MoTiCaO6 in P312, No. 149 by DFT-PBE (remark: doubtful: it includes the strain energy of another functional's geometry) → E_form -2.63 eV per atom
Co2PBi in P-6m2, No. 187 by PET-OMat-S (machine-learned potential) → average volume per atom 15.6 A^3/atom